Simulation summary

Calculations on the cobalt–gold neutral-atom pair in isolation (lowest electronic state found, positive if the Au end is positive) with scalar-relativistic r2SCAN yield a dipole moment at a separation of 1.4 Å of 0.60 D, a dipole moment at a separation of 1.5 Å of 0.08 D, a dipole moment at a separation of 1.6 Å of -0.38 D, a dipole moment at a separation of 1.8 Å of -1.29 D, a dipole moment at a separation of 2 Å of -1.69 D and a dipole moment at a separation of 2.2 Å of -2.06 D. Calculations on the reaction O-H* + Mo(PhEt)2 → O-Mo(PhEt)(PhEt·H)* (Mo(PhEt)2 = bis(ethylbenzene)molybdenum) at a full inhibitor layer of bis(dimethylamino)dimethylsilane (bound by SiMe2(NMe2)2 + H* → SiC4H12N* + C2H7N; 1.8 per nm²), less one molecule per cell, on a-Al2O3 with a surface OH coverage of 7.2 per nm² (1.11 nm² cell, gas at 10 Pa) with transition-state theory on optB88-vdW//r2SCAN+rVV10 (remark: not checked against measurements; an unconfirmed saddle; crowded by its periodic images; one patch of a glass that a learned potential made; the product can fall back, so it assumes a further step that takes 1 s; the slab has a lower form; with estimated vibrations) yield a log10 of the site-normalized net reaction rate in s⁻¹ at 150 °C, with competing channels neglected of -14.5, a log10 of the site-normalized net reaction rate in s⁻¹ at 250 °C, with competing channels neglected of -12.2 and a log10 of the site-normalized net reaction rate in s⁻¹ at 350 °C, with competing channels neglected of -12.5.